ordered In0.6Ga0.4As in R3m, +3% biaxial strain parallel to (0001), zero out-of-plane strain | AM05 (remark: doubtful: the gap is so narrow that the bands may be crossed or inverted) | theoretical band gap 0.0 eV
CuLi in Pm-3m | GW (G₀W₀@PBEsol) | theoretical band gap 0.0 eV
Ag3CuS2 in R-3m | SCAN+rVV10 | orientationally averaged effective hole mass (harmonic average) 0.485 m₀
Au2Zr in I4/mmm | WC | theoretical band gap 0.0 eV
AlV in R-3m | PBEsol+DMFT | largest long-lived d-shell local moment in the paramagnetic state 0.399 μB | largest instantaneous d-shell moment m_inst 1.916 μB | m*/m_band 1.373
GaGeMn2 in Fm-3m | DFT (PBEsol) | near-Fermi-level density of states (DOS, window half-width ≈ 0.2 eV) 0.851 states/eV per atom | average Fermi velocity 3.269 10⁵ m/s | spin polarization near the Fermi level -68.86 % | Hill-averaged shear modulus GH 53.02 GPa | aggregate Young's modulus Y (VRH) 144.9 GPa | elastic stiffness coefficient c11 230.3 GPa
chalcopyrite AgAlS2 in I-42d, +2% uniaxial strain along [001] | HSE06+BSE | refractive index at 589 nm including excitonic effects 2.518; vs expt.: unstrained AgAlS2 (chalcopyrite, I-42d): refractive index 2.3
CuNbTi2 in Fm-3m | optB86b-vdW | mean atomic volume 15 Å3/atom